[Ti(NH3)(H2O)6]⁴⁺(aq), capped trigonal prismatic, singlet / B3LYP-D4/C-PCM with no outer waters / d(Ti–NH3) 2.123 Å / shortest titanium–water bond length 1.995 Å / longest Ti–O(H2O) bond 2.100 Å